ferroelectric orthorhombic HfO2, Zr–vacancy defect pair (ZrHf–VO), charge +1, spin 1/2, on the O site with 3 Hf at a mean 2.10 Å, about C1 symmetry, nucleus: Hf with 6 O at 2.03 to 2.18 Å, 3.88 Å from the atom with the most spin
functional: DD-PBE0 on HSE06 geometries
remark: the electron may be partly the host's own
local spin population from Voronoi analysis: 0.180 electrons